crystal  system  theory  remark  result
the aqueous cleavage of the In-N bond of InCl2(H2O)-NH2 (a cluster model of InN) by H3PO4  3 further explicit waters, etchant at 1 mol/L, a path on which the metal first binds the new group  PBE0-D3(BJ)/SMD//B3LYP-D4  this method missed its lab check; includes the metal's uptake of water; the metal may hold too few waters  ΔG(separated reactants → reactant complex) at 25 °C -28.7 kJ mol⁻¹; first transition-state free energy referenced to the reactants at infinite separation (indium–oxygen bond formation, 25 °C) -6.0 kJ mol⁻¹; relative Gibbs energy ΔG of the intermediate (bond uncleaved, incoming non-water group bound to the metal, 25 °C, separated reactants as zero) -45.2 kJ mol⁻¹; Gibbs energy at 25 °C of the second transition state, where the indium–nitrogen bond breaks, referenced to infinitely separated reactants 17.7 kJ mol⁻¹; ΔG$_{PC}$ relative to isolated reactants (T = 25 °C) -39.3 kJ mol⁻¹
the aqueous oxidation of the Si-Ge bond of SiF3-GeH3 (a cluster model of SiGe) by HO2⁻  3 further explicit waters, etchant at 1 mol/L, multistep oxidation  LC-ωPBE-D3(BJ)/SMD//B3LYP-D4  this method missed its lab check  ΔG(separated reactants → reactant complex) at 25 °C 22.5 kJ mol⁻¹; ΔG(separated reactants → intermediate adduct) at 25 °C -48.3 kJ mol⁻¹; ΔG‡ of TS2 measured from the separated reactants at 25 °C (Ge–O formation with Si–Ge and O–O scission and H transfer) 14.3 kJ mol⁻¹; ΔG$_{PC}$ relative to isolated reactants (T = 25 °C) -523.4 kJ mol⁻¹
aqueous-phase Ge–Si bond scission in the SiGe cluster model Ge(SiH$_{3}$)(OH)$_{2}$-SiH$_{3}$ by HF in the presence of HCl  with 3 extra water molecules treated explicitly, 1 mol L⁻¹ preassembled etchant, via an associative pathway  LC-ωPBE-D3(BJ)/SMD//B3LYP-D4  this method missed its lab check  ΔG(separated reactants → reactant complex) at 25 °C 8.5 kJ mol⁻¹; activation free energy ΔG‡ from the isolated reactants to TS1 at 25 °C (H transfer with formation of the Ge-F bond) 25.9 kJ mol⁻¹; ΔG(separated reactants → intermediate adduct) at 25 °C 4.6 kJ mol⁻¹; ΔG$_{TS2}$ (Ge-Si breaking + H transfer, T = 25 °C, relative to the free reactants) 161.4 kJ mol⁻¹; ΔG$_{PC}$ relative to isolated reactants (T = 25 °C) -17.8 kJ mol⁻¹
SiH-Si bond cleavage on model Si(100) (under the dimer of a Si9 cage, H caps, etchant: HF$_{2}$⁻, solvent: water)  microsolvated by 3 additional H2O, c(etchant) = 1 mol/L, direct path without an adduct  r2SCAN-D4/SMD//B3LYP-D4  this method missed its lab check  ΔG(separated reactants → reactant complex) at 25 °C 30.4 kJ mol⁻¹; ΔG(TS1) vs. separated reactants (Si-F forms, Si-Si breaks, 25 °C) 112.5 kJ mol⁻¹; Gibbs free energy change from the separated reactants to the bond-cleaved intermediate bearing a new group on the central atom at 25 °C 89.4 kJ mol⁻¹; G(TS2, 2 H transfers) − G(separated reactants) at 25 °C 96.6 kJ mol⁻¹; ΔG$_{PC}$ relative to isolated reactants (T = 25 °C) -40.7 kJ mol⁻¹